AgCuIn2S4 (I-42m) by HSE06 + spin-orbit coupling => intrinsic carrier concentration at 600 K 6.5e+14 per cm³, intrinsic carrier concentration at 900 K 4.7e+16 per cm³
monoclinic GaInZnTe2Se2 (C2, #5) by HSE06 + spin-orbit coupling => intrinsic Seebeck coefficient along the direction of highest electrical conductivity at 900 K -168 μV K⁻¹, 900 K undoped thermopower along the axis of second-highest σ -548 μV K⁻¹, thermopower S at 900 K (undoped, direction of third-highest electrical conductivity) -778 μV K⁻¹
BaMg3Sn2 (C2/m), electrons by r2SCAN + spin-orbit coupling (remark: The undoped crystal's own electrons and holes change the coefficient by 10 μV/K or more up to 10²¹ per cm³ at 300 K, up to 10²¹ at 600 K and up to 10²¹ at 900 K, and the second set's often at heavier doping and lower temperature too. Those values, of which some even have their sign reversed, hang on the overlap, and on giving electrons and holes the same relaxation time. r2SCAN can close a real gap. HSE06 gives these bands no gap) => Seebeck coefficient (1e+18 cm⁻³ doping, 900 K) 19 μV K⁻¹, Seebeck coefficient (1e+19 cm⁻³ doping, 900 K) 18 μV K⁻¹, Seebeck coefficient (1e+20 cm⁻³ doping, 900 K) 17 μV K⁻¹, Seebeck coefficient (1e+21 cm⁻³ doping, 900 K) -5 μV K⁻¹
Hf2V3Co (R-3m) by PBEsol + spin-orbit coupling => intraband plasma frequency Ω_p 2.7 eV, rms electron speed at E_F 0.26 ×10⁶ m/s, N(E_F) for both spins 0.64 per eV per atom, electron-phonon coupling parameter λ_ep 0.28, λ_tr 0.28, λ_tr-weighted median phonon energy 19 meV
tetragonal PdFeHf2Sb2 (I-42d, #122) by r2SCAN meta-GGA (remark: signs depend on the cell's orientation) => piezoelectric stress coefficient e14 0.33 C m⁻², piezoelectric stress coefficient e36 0.58 C m⁻²
ThCu2P2 (P-3m1), at 300 K by r2SCAN meta-GGA => phonon frequency at 50% of cumulative κ_lat (grain size 100 nm) 73 1/cm, phonon frequency at 90% of cumulative κ_lat (grain size 100 nm) 114 1/cm
tetragonal AlRbF4 (P4/mmm, #123), holes by HSE06 + spin-orbit coupling => Seebeck coefficient (1e+18 cm⁻³ doping, 300 K) 793 μV K⁻¹, Seebeck coefficient (1e+19 cm⁻³ doping, 300 K) 595 μV K⁻¹, Seebeck coefficient (1e+20 cm⁻³ doping, 300 K) 397 μV K⁻¹, Seebeck coefficient (1e+21 cm⁻³ doping, 300 K) 207 μV K⁻¹
tetragonal ordered AlSb0.5As0.5 (P-4m2, #115), conduction electrons by PBEsol on HSE06 bands => a-axis conductivity mass at room temperature 0.21 m_0, conductivity effective mass along the c axis at room temperature 0.25 m_0
C20H26O16Zn2 (P-1), electrons by HSE06 + spin-orbit coupling => Seebeck coefficient (1e+18 cm⁻³ doping, 600 K) -693 μV K⁻¹, Seebeck coefficient (1e+19 cm⁻³ doping, 600 K) -495 μV K⁻¹, Seebeck coefficient (1e+20 cm⁻³ doping, 600 K) -295 μV K⁻¹, Seebeck coefficient (1e+21 cm⁻³ doping, 600 K) -82 μV K⁻¹
monoclinic PdZnLa2O6 (P21/c, #14) by r2SCAN meta-GGA => phonon cutoff frequency 646 1/cm, ω_LO,max at Γ 630 1/cm, mean phonon frequency 303 1/cm, Debye temperature from the mean phonon frequency 581 K, largest gap in the vibrational density of states (VDOS) 24 1/cm, E_ZPE 56.3 meV atom⁻¹
cubic Laves phase Rh2Ca by r2SCAN meta-GGA => per-axis rms displacement of Ca atoms from equilibrium at 298 K 0.088 Å, per-axis rms displacement of Rh atoms from equilibrium at 298 K 0.080 Å
trigonal ordered MgTe0.5S0.5 (P3m1, #156) by r2SCAN+rVV10 => average volume per atom 27.5 Å³/atom
CaAl2Si2-type BaCd2As2 (P-3m1) by r2SCAN+rVV10 => phonon cutoff frequency 194 1/cm, ω_LO,max at Γ 194 1/cm, mean phonon frequency 113 1/cm, Debye temperature from the mean phonon frequency 218 K, largest gap in the vibrational density of states (VDOS) 14 1/cm, E_ZPE 21.1 meV atom⁻¹
SrGeSe2 (Pmc21), holes by r2SCAN + spin-orbit coupling (remark: The undoped crystal's own electrons and holes change the coefficient by 10 μV/K or more up to 10¹⁸ per cm³ at 900 K, and the second set's often at heavier doping and lower temperature too. Those values hang on the gap, and on giving electrons and holes the same relaxation time. r2SCAN usually makes a gap too narrow. HSE06 gives these bands a gap of 1.07 eV) => Seebeck coefficient (1e+18 cm⁻³ doping, 600 K) 618 μV K⁻¹, Seebeck coefficient (1e+19 cm⁻³ doping, 600 K) 422 μV K⁻¹, Seebeck coefficient (1e+20 cm⁻³ doping, 600 K) 241 μV K⁻¹, Seebeck coefficient (1e+21 cm⁻³ doping, 600 K) 111 μV K⁻¹
trigonal CsK2HoP2O8 (P-3m1, #164), holes by r2SCAN + spin-orbit coupling (remark: The holes are so heavy that they may hop rather than move in bands, which the calculation assumes) => Seebeck coefficient (1e+18 cm⁻³ doping, 600 K) 843 μV K⁻¹, Seebeck coefficient (1e+19 cm⁻³ doping, 600 K) 645 μV K⁻¹, Seebeck coefficient (1e+20 cm⁻³ doping, 600 K) 446 μV K⁻¹, Seebeck coefficient (1e+21 cm⁻³ doping, 600 K) 247 μV K⁻¹
orthorhombic KVO6S (P212121, #19) by r2SCAN meta-GGA => gravimetric heat capacity at constant volume (298 K) 0.704 kJ/(kg K)
rhombohedral Ga2SrAs2O7 (R32, #155) by r2SCAN meta-GGA => average volume per atom 16.2 Å³/atom
Bi2O3 (P-421c), holes by r2SCAN + spin-orbit coupling (remark: The holes are so heavy that they may hop rather than move in bands, which the calculation assumes) => Seebeck coefficient (1e+18 cm⁻³ doping, 900 K) 857 μV K⁻¹, Seebeck coefficient (1e+19 cm⁻³ doping, 900 K) 658 μV K⁻¹, Seebeck coefficient (1e+20 cm⁻³ doping, 900 K) 460 μV K⁻¹, Seebeck coefficient (1e+21 cm⁻³ doping, 900 K) 262 μV K⁻¹
rhombohedral KPF6 (R-3, #148) by r2SCAN meta-GGA (remark: without LO-TO splitting) => highest-frequency Γ mode without LO–TO splitting 806 1/cm
monoclinic NiCu2O4 (C2/c, #15) by r2SCAN+U => √⟨u_a²⟩ of Cu at 298 K 0.066 Å, square root of the b-axis mean-square displacement of Cu at 298 K 0.058 Å, Cu c-axis RMS displacement at 298 K 0.066 Å, √⟨u_a²⟩ of Ni at 298 K 0.084 Å, square root of the b-axis mean-square displacement of Ni at 298 K 0.079 Å, Ni c-axis RMS displacement at 298 K 0.074 Å
YP7 (P21/c), holes by r2SCAN + spin-orbit coupling (remark: The undoped crystal's own electrons and holes change the coefficient by 10 μV/K or more up to 10¹⁸ per cm³ at 600 K and up to 10¹⁹ at 900 K, and the second set's often at heavier doping and lower temperature too. Those values, of which some even have their sign reversed, hang on the gap, and on giving electrons and holes the same relaxation time. r2SCAN usually makes a gap too narrow. HSE06 gives these bands a gap of 1.14 eV) => highest power factor normalised by the relaxation time at room temperature 13 ×10¹⁰ W/(m K² s), highest power factor normalised by the relaxation time at 600 K 22 ×10¹⁰ W/(m K² s), highest power factor normalised by the relaxation time at 900 K 27 ×10¹⁰ W/(m K² s)
TlAgI2 (I4/mcm) by r2SCAN+rVV10 => average on-site IFC (Tl) 19 N/m, average on-site IFC (Ag) 34 N/m, average on-site IFC (I) 47 N/m
Cu3PSe4 (I-42m) by HSE06 + spin-orbit coupling => Seebeck coefficient at zero doping and 600 K with 1/τ(E) ∝ DOS(E) -391 μV K⁻¹, Seebeck coefficient at zero doping and 900 K with 1/τ(E) ∝ DOS(E) -272 μV K⁻¹
cubic Tl2B12H12 (Fm-3, #202) by r2SCAN meta-GGA (remark: without LO-TO splitting) => highest-frequency Γ mode without LO–TO splitting 2578 1/cm